titanium nitride (TiN), (100)-oriented surface / r²SCAN / adsorption energy of whole NH3 in r2SCAN: -0.68 eV
CaPd2Cu (#139), (107)-oriented surface / r²SCAN / surface energy: 0.91 J/m2
Na3AgO2 (#72) / r²SCAN / density: 4.00 g/cm³ / energy above competing phases: -32 meV/atom / cohesive energy: 3.13 eV/atom
CaNi4Sb2 (#140) / r²SCAN / net magnetic moment: 0.00 μB/atom